Simulation summary

| Crystal | Symmetry | System | Functional | Remark | Result | lab value |
|---|---|---|---|---|---|---|
| As3 In6 P1 Sb2 | P3m1 | indium-site cadmium (site 1 of 6), 1 out of 18 | DFT-PBE | - | lattice parameter a 4.418 Å; unit cell dimension c 21.92 Å; mean distance between the dopant and its 4 nearest neighbours 2.724 Å; lattice volume change on a per-atom basis -0.432 % | - |
| Cd1 In1 O4 Sc1 | R3m | - | DFT-PBEsol | - | lattice parameter a 3.455 Å; unit cell dimension c 27.85 Å | - |
| Ga2 In3 N5 | Cm | - | DFT-PBEsol | - | lattice parameter a 11.27 Å; length of lattice vector b 3.372 Å; unit cell dimension c 8.301 Å | - |
| B27 iron monoboride | - | iron-site cobalt, doped with 6.25% cobalt | DFT-PBE | - | lattice parameter a 5.392 Å; length of lattice vector b 2.954 Å; unit cell dimension c 3.987 Å; mean distance between the dopant and its 7 nearest neighbours 2.121 Å; lattice volume change on a per-atom basis -0.103 % | - |
| Ba1 Li4 Na1 Si2 | Pmm2 | - | DFT-PBE | - | lattice parameter a 4.549 Å; length of lattice vector b 6.403 Å; unit cell dimension c 6.316 Å | - |
| Al1 Ga1 Sb2 | R3m | gallium-site germanium, 1 out of 7 | DFT-PBE | - | lattice parameter a 4.415 Å; unit cell dimension c 21.62 Å; mean distance between the dopant and its 4 nearest neighbours 2.752 Å; lattice volume change on a per-atom basis 0.919 % | - |
| CaC2-II | C2/c | N substituting for C, 1 in 16 | DFT-r2SCAN | - | lattice parameter a 6.615 Å; length of lattice vector b 4.164 Å; unit cell dimension c 7.166 Å; d_avg (doped site to nearest atom) 1.188 Å; lattice volume change on a per-atom basis -1.966 % | - |
| Ge3 N8 Si2 Sn1 | Imm2 | silicon-site aluminum, 1 out of 4 | DFT-PBEsol | - | lattice parameter a 5.827 Å; length of lattice vector b 5.842 Å; unit cell dimension c 8.254 Å; mean distance between the dopant and its 6 nearest neighbours 2.003 Å; lattice volume change on a per-atom basis 1.142 % | - |
| Na1 Th3 | Pm-3m | - | DFT-r2SCAN | - | lattice parameter a 5.034 Å | - |
| Gd1 Ni1 Si1 | P4/nmm | - | DFT-PBEsol | - | lattice parameter a 4.022 Å; unit cell dimension c 6.478 Å; theoretical density 7.733 g/cm^3; mean nearest-neighbor separation 2.533 Å; min. internuclear distance 2.349 Å | - |
| bcc gold | - | - | DFT-PBE | doubtful | lattice parameter a 3.302 Å; theoretical density 18.17 g/cm^3; mean nearest-neighbor separation 2.860 Å | Au (native gold, Fm-3m): density = 19.3 g/cm³ |
| Ag1 Au2 Sn1 | P-6m2 | tin-site lead, 1 out of 8 | DFT (LDA) | - | lattice parameter a 4.167 Å; unit cell dimension c 5.500 Å; mean distance between the dopant and its 6 nearest neighbours 2.877 Å; lattice volume change on a per-atom basis 0.537 % | - |